First-principles data

When the (100) surface plane of Au8 In1 [C2/m] (8.6 Å thick layer) is calculated with HSE06, the work function Φ is 4.9 eV.

We ran r²SCAN+SOC on a 2D slab of ordered Zr0.5Ti0.5SeTe [P2/m] (1 layer thick) and found that its work function Φ is 5.1 eV.

When the (100) surface plane of Co1 Ni1 P2 Sr1 [I-4m2] (5.7 Å thick layer) is calculated with HSEsol (remark: doubtful), the work function Φ is 3.6 eV.

We ran HSE06 on the (101) surface plane of Ag1 Ti1 Zr1 [P4/nmm] (9.7 Å thick layer) and found that its work function Φ is 3.7 eV.

We ran HSE12s on a (101) film of Zr2Ge (about 10 Å thick, with Si for the outermost Ge) (remark: doubtful: this k-mesh is coarse for a metal) and found that its work function Φ is 3.3 eV.

When the (101) surface plane of ordered ScIn0.8Ga0.2 [P4/mmm] (9.4 Å thick layer) is calculated with LDA, the work function Φ is 3.3 eV.

When the (11-20) surface of TiMoAlC [P63mc] (7.5 Å film) is calculated with PBEsol, the work function Φ is 3.7 eV.

When a (100) slab of Al4 Cu1 Ru1 (approximately 12 Å thick, with Ni on the outermost Al sites) is calculated with HISS, the work function Φ is 4.6 eV.

When the (010) surface plane of Ba2 O6 Sr1 Ta1 [C2/m] (9.1 Å thick layer) is calculated with r2SCAN, the work function Φ is 5.5 eV.

When a 2D slab of Cu1 Ni1 S4 [C2/c] (1 layer thick) is calculated with r²SCAN+rVV10, the work function Φ is 5.1 eV.

We ran HSE06 on the (001) surface plane of Au8 Ga2 Sc1 [C2/m] (6.5 Å thick layer) and found that its work function Φ is 4.4 eV.

We ran HSE06 on the (010) surface plane of As1 S5 Sc6 [C2/m] (11.0 Å thick layer) and found that its work function Φ is 2.8 eV.

When the (110) surface plane of Cu2 Pd1 Ti2 [P4/nmm] (9.0 Å thick layer) is calculated with HSE06, the work function Φ is 4.5 eV.

We ran PBEsol on the (100) surface plane of Cu2 Ga1 Pt5 [Pbam] (5.4 Å thick layer) and found that its work function Φ is 5.1 eV.

We ran mBEEF on nitrogen on the selenium site in a sheet of Cl1 Sb1 Se1 (1 in every 10 substituted) and found that its work function Φ is 6.4 eV.

When the (100) surface of Ti2TaW2Mo4 [C2/m] (12.7 Å film) is calculated with LDA, the work function Φ is 4.1 eV.

We ran PBEsol on a (101) slab of Rh5 Zn1 (t_film ≈ 10 Å, surface ∥ parent {331}_cubic, outermost Rh → Pt) and found that its work function Φ is 5.0 eV.

When the (101) surface plane of H2 Hf2 Pd1 [I4/mmm] (6.1 Å thick layer) is calculated with PBEsol, the work function Φ is 3.6 eV.

When the (010) surface plane of Mo3 Nb2 Ta1 [Amm2] (8.0 Å thick layer) is calculated with HSEsol, the work function Φ is 3.7 eV.

When a (11-20) slab of potassium hexafluoroplatinate(V) (KPtF6) (approximately 7 Å thick, with H on the outermost F sites) is calculated with PBEsol, the work function Φ is 7.0 eV.

We ran r²SCAN+SOC on the (11-20) surface plane of C2 Sb1 Sn1 Zr4 [P-6m2] (8.4 Å thick layer) and found that its work function Φ is 3.7 eV.

We ran r2SCAN on the (111) surface plane of Ge3 Pu1 [Pm-3m] (4.8 Å thick layer) (remark: not the ground state) and found that its work function Φ is 3.4 eV.

When the (110) surface plane of In1 Nb8 [I4/mmm] (20.8 Å thick layer) is calculated with optB88-vdW, the work function Φ is 4.8 eV.

When the (110) surface plane of Al2 Rh1 Ta1 [P4/mmm] (8.3 Å thick layer) is calculated with HSEsol, the work function Φ is 4.4 eV.

We ran PBEsol+SOC on a 2D slab of Fe1 O6 Pd2 [P-31m] (N = 2 layers) (remark: doubtful) and found that its work function Φ is 7.0 eV.

When the (001) surface of V2MnPd8 [C2/m] (11.7 Å film) is calculated with PBEsol (remark: doubtful), the work function Φ is 4.4 eV.

When the (110) surface plane of Ga1 Pd1 Rh1 Zn1 [F-43m] (4.2 Å thick layer) is calculated with PBEsol, the work function Φ is 4.8 eV.

When a (100) slab of Hf2 Mg1 Ni2 (~7 Å thick, indexed on the ordered crystal's axes, outermost Hf replaced by Sc) is calculated with HSE06, the work function Φ is 3.6 eV.

When the (11-20) surface plane of La1 Pd1 Si1 [P6_3/mmc] (8.4 Å thick layer) is calculated with r²SCAN+rVV10+SOC, the work function Φ is 3.8 eV.

We ran r2SCAN on the (110) surface plane of Ba1 Ca3 Sr2 [P4/mmm] (6.5 Å thick layer) (remark: doubtful: the cells may differ in a second way, such as a distortion that only some of them made, so their differences needn't come from the stated change) and found that its work function Φ is 2.5 eV.

We ran PBEsol+D3(BJ)-ATM on a (001) slab of Pt2 Ta1 (~8 Å thick ({11-20} of the parent hexagonal lattice), outermost Ta replaced by Al) and found that its work function Φ is 4.6 eV.

We ran r2SCAN on the (10-10) surface of Ta2NbC3 [P-3m1] (10.9 Å film) and found that its work function Φ is 4.2 eV.